compound  space group  system  theory  result
Mn2Ni10Al3Ga  Amm2, No. 38  -  GGA-PBEsol  mean distance from Al to its 12 nearest neighbours 2.517 Å
TiW2NbSe8  P-6m2, No. 187  -  HSE06 hybrid DFT  density of states within about 0.4 eV of the Fermi level 0.242 states/eV per atom
FeCoB2  Amm2  Mn substituting for Fe, 1 in 6  GGA-PBEsol  lattice constant a 2.985 Å; lattice constant b 2.833 Å; lattice constant c 7.260 Å; mean distance from the doped site to its 7 nearest neighbours 2.119 Å; change in volume per atom 0.458 %
Mg4SiGe3P2As6  P1, No. 1  -  GGA-PBEsol  volume 23.6 Å³ per atom
VRh2  -  slab cut parallel to the (100) plane, thickness ~10 Å, Pt replacing the outermost Rh atoms  AM05  density of states within about 0.2 eV of the Fermi level 1.030 states/eV per atom
NbCo5  F-43m, No. 216  neutral cobalt vacancy (V_Co) (16-fold site), supercell size: 24 atoms  r2SCAN meta-GGA  density of states within about 0.4 eV of the Fermi level 1.042 states/eV per atom; spin polarisation near the Fermi level -58.80 %; net spin moment of the cell 25.5 μB; largest spin moment on one atom 1.715 μB
SnGe2SeTe2  Cm, No. 8  (010) face, slab thickness = 8.3 Å  r2SCAN meta-GGA  calculated smallest direct gap 0.476 eV
Rb2AgAuH6  I4/mmm, No. 139  -  WC  electron effective mass 0.77 electron masses